DFT results

- Zr4Ta2Ge3C3 [C2/c]: DFT (r2SCAN) number of 4d electrons per zirconium atom in filled states 3.0, EF-referenced center of mass of the occupied Zr 4d partial DOS -3.13 eV, number of 5d electrons per tantalum atom in filled states 3.9, number of 4s electrons per germanium atom in filled states 1.4, EF-referenced center of mass of the occupied Ge 4s partial DOS -8.96 eV, number of 4p electrons per germanium atom in filled states 2.8
- C₂H₂₀GaNO₁₄S₂ [P2₁]: r²SCAN+rVV10 number of 2p electrons per nitrogen atom in filled states 3.5, N 2p-band center vs. VBM (occupied states) -6.44 eV, number of 1s electrons per hydrogen atom in filled states 0.5, H 1s-band center vs. VBM (occupied states) -6.05 eV, number of 4s electrons per gallium atom in filled states 0.5, Ga 4s-band center vs. VBM (occupied states) -7.71 eV
- FeAs₃O₉ [Cc]: r²SCAN+U number of 2p electrons per oxygen atom in filled states 5.0, O 2p-band center vs. VBM (occupied states) -2.58 eV
- K3La2ThS6 [C2/m]: r²SCAN+rVV10 number of 5f electrons per thorium atom in filled states 0.5, EF-referenced center of mass of the occupied Th 5f partial DOS -3.85 eV, number of 3p electrons per sulfur atom in filled states 4.8, EF-referenced center of mass of the occupied S 3p partial DOS -4.20 eV